First-principles data

We ran r²SCAN+rVV10 on CHF₃ adsorbed on the hydroxylated (101̄0) surface of wurtzite ZnO carrying 3.0 terminal OH, 3.0 bridging OH and 3.0 H₂O per nm² (not dissociated, surface concentration 0.75E14 cm-2) and found that its E_def,surf is 0.01 eV, its adsorbate preparation energy is 0.00 eV, its interaction energy between the deformed adsorbate and the deformed surface is -0.37 eV, its nonlocal dispersion contribution to the adsorption energy is -0.17 eV, its zero-point vibrational energy difference upon adsorption is 0.02 eV and its maximum adsorbate vibrational wavenumber (harmonic approximation) is 3140 cm-1.
When F(ads) on amorphous SiO₂, OH coverage 4.1 groups/nm² (adsorbate density 0.69 nm^-2) is calculated with r²SCAN+rVV10 (remark: one small patch, and a learned potential made the glass; the surface is metastable, as it has a lower form; a bond of the surface opens), the E_def,surf is 5.92 eV, the interaction energy between the deformed adsorbate and the deformed surface is -7.93 eV, the nonlocal dispersion contribution to the adsorption energy is 0.00 eV, the zero-point vibrational energy difference upon adsorption is 0.07 eV and the maximum adsorbate vibrational wavenumber (harmonic approximation) is 913 cm-1.
When BMe3 adsorbed on hydroxylated anatase TiO2(001), with 4.7 terminal OH per nm² (coverage 0.78 per nm², intact) is calculated with r²SCAN+rVV10 (remark: the real surface's reconstruction is left out), the E_def,surf is 0.19 eV, the adsorbate preparation energy is 0.69 eV, the interaction energy between the deformed adsorbate and the deformed surface is -1.39 eV and the nonlocal dispersion contribution to the adsorption energy is -0.28 eV.
We ran r²SCAN+rVV10 on SiH2(NHtBu)2 adsorbed on bare CoSi2(111), ending in a Si-Co-Si trilayer (not dissociated, surface concentration 0.91E14 cm-2) (remark: at best metastable, as a reacted form is lower in r2SCAN+rVV10) and found that its E_def,surf is 0.14 eV, its adsorbate preparation energy is 0.51 eV, its interaction energy between the deformed adsorbate and the deformed surface is -1.65 eV and its nonlocal dispersion contribution to the adsorption energy is -0.76 eV.